Calculated properties

DFT (LDA) run on tetragonal TaFeSr₂O₆ in P4/mmm, #123 finished: density of states N(E) averaged over approximately EF ± 0.2 eV = 0.269 states/eV per atom, near-EF spin polarization = -43.01 %, max. atomic spin moment ms = 3.112 μ_B
LDA (VWN) run on monoclinic CuCoFe₂ in P2/m, #10, +1.2% biaxial strain in the (001) plane finished: density of states N(E) averaged over approximately EF ± 0.2 eV = 0.965 states/eV per atom, mean Fermi velocity ⟨vF⟩ = 2.683 10⁵ m/s, near-EF spin polarization = -55.26 %, max. atomic spin moment ms = 2.512 μ_B
r²SCAN+rVV10 run on monoclinic PtVTe₄ in P2/m, #10, +1.5% uniaxial strain along [001] finished: density of states N(E) averaged over approximately EF ± 0.2 eV = 0.425 states/eV per atom, near-EF spin polarization = 23.40 %, max. atomic spin moment ms = 1.870 μ_B
revTPSS run on rutile NbO₂ in P4₂/mnm, #136 finished: density of states N(E) averaged over approximately EF ± 0.2 eV = 0.495 states/eV per atom